Simulation summary

## MgAgZn2 (I-4m2)
PET-OMat-S (machine-learned potential) results
C44: 28.02 GPa
Poisson's ratio (Hill): 0.351
longitudinal sound speed in the polycrystalline material: 3.778 km s⁻¹
transverse sound velocity v$_{t}$ of the polycrystalline aggregate: 1.811 km s⁻¹
elastic Debye temperature θ$_{D}$: 237.0 K

## orthorhombic In4 P3 Sb1 (#25), on the lattice of In4As3Sb
hybrid DFT (HSE06) results
calculated smallest direct gap: 0.188 eV